Simulation summary

A (10-10)-oriented surface of N1 O1 Ti6 in P-31c was studied in r²SCAN, where its work function equals 3.17 eV. A (001)-oriented surface of N2 Ru1 in Pnnm was studied in r²SCAN, where its work function equals 3.91 eV.